r2SCAN run on MnCo7 in P-6m2 finished: density of states within about 0.2 eV of the Fermi energy = 0.858 states/eV per atom, near-EF spin polarization = -67.92 %, highest spin moment of any atom = 3.406 μ_B